Calculations on an O atom (bonded to 1 In and 2 Zn; 2.43 Å from the defect) at interstitial H (charge -1; as a hydroxyl; nearest metals Zn at 2.5 Å, Zn at 2.5 Å, Zn at 2.7 Å, Zn at 3.2 Å and Zn at 3.6 Å) in InGaZnO₄ in a low-density amorphous state at 5.53 g/cm³ with LAK on r²SCAN geometries (remark: such values missed their lab check; a learned potential made the glass; it may ionize in a larger cell; metals trap two of the electrons, and in HSE06 such forms are almost never as stable as charge +1; includes a lasting rearrangement of the glass) yield a ¹⁷O quadrupole coupling constant (C_Q) of 4.58 MHz.